{"formula": "α-phase Al2O3(0001) surface after hydroxylation, with an areal density of bridging OH of 15.3 nm⁻²", "case": "reaction O-H* + FeCp2 → O-Fe(C5H5)* + CpH (first ligand exchange), cell cross-section 1.37 nm² parallel to the surface", "xc": "transition-state theory on rev-vdW-DF2//r²SCAN+rVV10", "remark": "r2SCAN+rVV10 missed its lab check on barriers; a spin crossing wasn't calculated; its electronic state is in doubt", "base-10 logarithm of the rate constant (s⁻¹) at 100 °C, with the adsorbed state as the initial state": -37.1, "base-10 logarithm of the rate constant (s⁻¹) at 200 °C, with the adsorbed state as the initial state": -26.2, "base-10 logarithm of the rate constant (s⁻¹) at 300 °C, with the adsorbed state as the initial state": -19.1, "base-10 logarithm of the rate constant (s⁻¹) at 400 °C, with the adsorbed state as the initial state": -14.1}
{"formula": "clean Ta(110)", "case": "reaction C5H5* → C5H4* + H* (ligand's decomposition on a metal; following CpH → C5H5* + H), cell cross-section 1.23 nm² parallel to the surface", "xc": "transition-state theory on rev-vdW-DF2//r²SCAN+rVV10", "log10[k(100 °C)/s⁻¹]": 4.3, "log10[k(200 °C)/s⁻¹]": 6.3, "log10[k(300 °C)/s⁻¹]": 7.6, "log10[k(400 °C)/s⁻¹]": 8.5}
{"formula": "(001) surface of monoclinic HfO2, hydroxylated with 7.6 bridging OH per nm²", "case": "reaction O-H* + O-SiH(NMe2)2* → (O)2SiH(NMe2)* + HNMe2 (later ligand exchange; following O-H* + SiH(NMe2)3 → O-SiH(NMe2)2* + HNMe2; the grafted Si is bonded to one O of the surface), calculated in a cell of 1.06 square nanometers", "xc": "transition-state theory on HSE06-D3(BJ)//r²SCAN+rVV10", "remark": "r2SCAN+rVV10 missed its lab check on barriers; a higher saddle may lie on the way; a lower path may exist; the products lie above the transition state", "lg(k/s⁻¹) for passage through the transition state at 100 °C": 2.4, "lg(k/s⁻¹) for passage through the transition state at 200 °C": 4.5, "lg(k/s⁻¹) for passage through the transition state at 300 °C": 5.9, "lg(k/s⁻¹) for passage through the transition state at 400 °C": 6.9}
{"formula": "clean GaN(0001) with N adatoms, strained by −1.5% in its plane", "case": "reaction 2 N (adatoms) → N2(g) (desorption of a group V dimer) at two adatoms in neighbouring hollows (bare N and bare N), not counting the cost of moving one adatom there from the 2×2 pattern, 1.02 nm² cell", "xc": "transition-state theory on HSE06-D3(BJ)//r²SCAN+rVV10", "remark": "not checked against measurements; a spin crossing wasn't calculated; a structure isn't fully relaxed; its electronic state is in doubt; the forward barrier counts from a state in which a bond has already changed; the path was followed in a higher electronic state", "log10 of the rate constant in s⁻¹ from an intermediate at 700 °C": -2.1, "log10 of the rate constant in s⁻¹ from an intermediate at 900 °C": 0.7, "log10 of the rate constant in s⁻¹ from an intermediate at 1100 °C": 2.6}
{"formula": "Si(110) with a monolayer of hydrogen (one H bound to each top Si)", "case": "reaction Si-H* + AlMe3 → Si-AlMe2* + CH4 (ligand exchange on a hydrogen-ended surface), calculated in a cell of 1.25 square nanometers", "xc": "transition-state theory on rev-vdW-DF2//r²SCAN+rVV10", "remark": "not checked against measurements", "log_10 k(300 °C) for barrier crossing by the adsorbed reactant (k in s⁻¹)": 3.6, "log_10 k(400 °C) for barrier crossing by the adsorbed reactant (k in s⁻¹)": 5.0}
{"formula": "H-covered Ge(001)-2×1", "case": "reaction H* + H* → H2(g) (recombinative desorption) at neighbouring atoms of two dimers in one row (Ge-H and Sn-H), cell cross-section 2.56 nm² parallel to the surface", "xc": "transition-state theory on rev-vdW-DF2//r²SCAN+rVV10", "remark": "r2SCAN+rVV10 missed its lab check on barriers", "log10[k(300 °C)/s⁻¹]": 4.3, "log10[k(400 °C)/s⁻¹]": 5.7, "log10[k(500 °C)/s⁻¹]": 6.6}
{"formula": "(-111) surface of monoclinic ZrO2, hydroxylated with 4.5 bridging OH per nm²", "case": "reaction O-Zr(OMe)3* + H2O → O-Zr(OH)(OMe)2* + MeOH (co-reactant's ligand exchange; following O-H* + Zr(OMe)4 → O-Zr(OMe)3* + MeOH; the grafted Zr is bonded to two O of the surface), calculated in a cell of 1.33 square nanometers", "xc": "transition-state theory on RPBE//r²SCAN+rVV10", "remark": "r2SCAN+rVV10 missed its lab check on barriers; a higher saddle may lie on the way; the barrier may be largely the molecule's release from another site", "log_10 k(400 °C) for barrier crossing by the adsorbed reactant (k in s⁻¹)": 7.2}
{"formula": "GaP(110), otherwise clean", "case": "reaction C2H5* + H* → C2H6(g) (recombinative desorption) at two top atoms that face each other across a trough (Ga-C2H5 and P-H), calculated in a cell of 1.25 square nanometers", "xc": "transition-state theory on HSE06-D3(BJ)//r²SCAN+rVV10", "remark": "r2SCAN+rVV10 missed its lab check on barriers", "lg(k/s⁻¹) for passage through the transition state at 400 °C": 4.0, "lg(k/s⁻¹) for passage through the transition state at 550 °C": 5.6, "lg(k/s⁻¹) for passage through the transition state at 700 °C": 6.8}
{"formula": "α-cristobalite SiO2(101) surface with 4.9 single silanol groups/nm²", "case": "reaction O-H* + O-AlMe(OiPr)* → (O)2Al(OiPr)* + CH4 (later ligand exchange; following O-H* + AlMe2(OiPr) → O-AlMe(OiPr)* + CH4; the grafted Al is bonded to one O and one OH of the surface), calculated in a cell of 1.63 square nanometers", "xc": "transition-state theory on rev-vdW-DF2//r²SCAN+rVV10", "remark": "r2SCAN+rVV10 missed its lab check on barriers", "lg(k/s⁻¹) for passage through the transition state at 100 °C": 2.8, "lg(k/s⁻¹) for passage through the transition state at 200 °C": 4.9, "lg(k/s⁻¹) for passage through the transition state at 300 °C": 6.2, "lg(k/s⁻¹) for passage through the transition state at 400 °C": 7.2}
{"formula": "(111) surface of germanium with every outermost atom terminated by a single hydrogen atom", "case": "etch step (*Ge)SiH(OH)2 + HF(g) + H2O(g) → *GeH + H2O(g) + SiHF(OH)2(g) (HF breaking the last Si-Ge back bond, with H2O as the proton's relay), computational cell spanning 1.25 nm² in the surface plane", "xc": "transition-state theory on HSE06-D3(BJ)//r²SCAN+rVV10 with a ωB97M-V cluster correction", "remark": "r2SCAN+rVV10 missed its lab check on barriers", "log10 of the forward rate constant (s⁻¹) at 25 °C, starting from the adsorbed reactant": -6.2, "log10 of the forward rate constant (s⁻¹) at 250 °C, starting from the adsorbed reactant": 1.3, "log10 of the forward rate constant (s⁻¹) at 600 °C, starting from the adsorbed reactant": 5.2}
{"formula": "clean Al(111)", "case": "reaction F* + SiF3* → SiF4 (ligand's removal by a reducing agent's fragment; following SiF4 → SiF3* + F*; the grafted Si is bonded to one Al of the surface), cell cross-section 1.10 nm² parallel to the surface", "xc": "transition-state theory on r²SCAN+rVV10", "remark": "not checked against measurements; the reference surface isn't in its lowest form", "log10[k(100 °C)/s⁻¹]": 6.9, "log10[k(200 °C)/s⁻¹]": 7.9, "log10[k(300 °C)/s⁻¹]": 8.6, "log10[k(400 °C)/s⁻¹]": 9.1}
{"formula": "β-Si3N4(0001) with 6.0 F and 6.0 NH per nm²", "case": "etch step (*N)2(*NH)SiF + HF(g) + H2O(g) → (*N)(*NH)SiF2 + *NH + H2O(g) (HF breaking the Si-N back bond (to *N), with H2O as the proton's relay), 1.50 nm² cell", "xc": "transition-state theory on HSE06-D3(BJ)//r²SCAN+rVV10 with a ωB97M-V cluster correction", "remark": "r2SCAN+rVV10 missed its lab check on barriers", "log10 of the forward rate constant (s⁻¹) at 25 °C, starting from the adsorbed reactant": -12.0, "log10 of the forward rate constant (s⁻¹) at 250 °C, starting from the adsorbed reactant": -2.5, "log10 of the forward rate constant (s⁻¹) at 600 °C, starting from the adsorbed reactant": 2.5}
{"formula": "clean Al0.25Ga0.75N(0001) with N adatoms", "case": "reaction 2 N (adatoms) → N2(g) (desorption of a group V dimer) at two adatoms in neighbouring hollows (bare N and bare N), not counting the cost of moving one adatom there from the 2×2 pattern, 1.04 nm² cell", "xc": "transition-state theory on HSE06-D3(BJ)//r²SCAN+rVV10", "remark": "not checked against measurements; a higher saddle may lie on the way; a spin crossing wasn't calculated; its electronic state is in doubt; one random arrangement of the alloy", "log10[k(700 °C)/s⁻¹]": -0.5, "log10[k(900 °C)/s⁻¹]": 1.9, "log10[k(1100 °C)/s⁻¹]": 3.6}
{"formula": "hydroxylated hexagonal La2O3(0001), with 10.0 OH per nm²", "case": "reaction O-H* + AlEt3 → O-AlEt2* + C2H6 (first ligand exchange), 1.20 nm² cell", "xc": "transition-state theory on rev-vdW-DF2//r²SCAN+rVV10", "remark": "r2SCAN+rVV10 missed its lab check on barriers", "base-10 logarithm of the rate constant (s⁻¹) at 100 °C, with the adsorbed state as the initial state": 5.1, "base-10 logarithm of the rate constant (s⁻¹) at 200 °C, with the adsorbed state as the initial state": 6.6, "base-10 logarithm of the rate constant (s⁻¹) at 300 °C, with the adsorbed state as the initial state": 7.6, "base-10 logarithm of the rate constant (s⁻¹) at 400 °C, with the adsorbed state as the initial state": 8.3}
{"formula": "otherwise bare InP(110)", "case": "reaction Cl* + H* → HCl(g) (recombinative desorption) at two bonded surface atoms (In-Cl and P-H), cell cross-section 1.47 nm² parallel to the surface", "xc": "transition-state theory on r²SCAN+rVV10", "remark": "this method missed its lab check on barriers; the products lie above the transition state", "log10[k(400 °C)/s⁻¹]": 3.5, "log10[k(550 °C)/s⁻¹]": 5.2, "log10[k(700 °C)/s⁻¹]": 6.4}
{"formula": "(111) surface of nickel carrying 4.8 Cl per nm² on the terrace", "case": "etch step *NiCl + *Cl → NiCl2(g) (the Ni is an adatom, and takes Cl from the terrace), simulation cell with a 0.83 nm² cross-section parallel to the surface", "xc": "transition-state theory on r²SCAN+rVV10", "remark": "not checked against measurements; another form of the site takes a further ligand with no barrier; the products lie above the transition state; the saddle may be that of another motion", "lg(k/s⁻¹) for passage over the barrier at 25 °C": 10.4, "lg(k/s⁻¹) for passage over the barrier at 250 °C": 11.4, "lg(k/s⁻¹) for passage over the barrier at 600 °C": 11.8}
{"formula": "TiN(111) capped by a complete NH layer occupying the next N layer's sites", "case": "reaction N-H* + AlMe3 → N-AlMe2* + CH4 (first ligand exchange), cell cross-section 0.93 nm² parallel to the surface", "xc": "transition-state theory on rev-vdW-DF2//r²SCAN+rVV10", "remark": "r2SCAN+rVV10 missed its lab check on barriers", "base-10 logarithm of the rate constant (s⁻¹) at 300 °C, with the adsorbed state as the initial state": 7.5, "base-10 logarithm of the rate constant (s⁻¹) at 400 °C, with the adsorbed state as the initial state": 8.2}
{"formula": "hydroxylated rutile-phase SnO2(110) bearing 4.7 terminal and 4.7 bridging OH groups per nm²", "case": "reaction O-H* + O-SnMe3* → (O)2SnMe2* + CH4 (later ligand exchange; following O-H* + SnMe4 → O-SnMe3* + CH4; the grafted Sn is bonded to one O of the surface), cell cross-section 1.29 nm² parallel to the surface", "xc": "transition-state theory on ωB97M-V//r²SCAN+rVV10", "remark": "r2SCAN+rVV10 missed its lab check on barriers; sensitive to the slab's thickness", "log10[k(100 °C)/s⁻¹]": -4.6, "log10[k(200 °C)/s⁻¹]": -1.0, "log10[k(300 °C)/s⁻¹]": 1.3, "log10[k(400 °C)/s⁻¹]": 2.9}